## CdTe (F-43m), in tension along [210], other stresses relaxed
RPBE results
remark: not checked against measurements
engineering tensile strain at peak stress: 27.5 %

## InAs (F4̄3m), [210] tensile deformation with full transverse and shear relaxation
r2SCAN meta-GGA results
remark: not checked against measurements
engineering tensile strain at peak stress: 24 %

## SnO₂ (P4₂/mnm), rutile structure, uniaxial tensile stress along [100]
r2SCAN meta-GGA results
remark: not checked against measurements; in r2SCAN an instability sets in before the peak
engineering tensile strain at peak stress: 27.5 %

## ZnS (P6₃mc), B4 structure, tensile axis ∥ [21̄1̄0], uniaxial stress state
RPBE results
remark: not checked against measurements
engineering tensile strain at peak stress: 22.5 %

## CuAl2 (I4/mcm), C16 structure, in tension along [001], other stresses relaxed
GGA-PBEsol results
remark: not checked against measurements; the structure may change to another form before the highest stress; the functionals may not fail in the same way
engineering tensile strain at peak stress: 11.2 %

## HfO₂ (Pca2₁), polar orthorhombic, axes b < c < a, uniaxial tension along [100], other stresses relaxed
r2SCAN meta-GGA results
remark: not checked against measurements; the functionals may not fail in the same way
engineering tensile strain at peak stress: 4.4 %